Simulation summary

Ca3Pd4Ge2 [C2/m] | r²SCAN | energy of formation -0.75 eV per atom
monoclinic RhPt2Sn4 [C2/m] | r²SCAN | energy of formation -0.47 eV per atom
Sc2Ni3Al9 [C2/c] | r²SCAN | energy of formation -0.59 eV per atom
SrAg4Sn2 [P42/mnm] | r²SCAN | energy of formation -0.20 eV per atom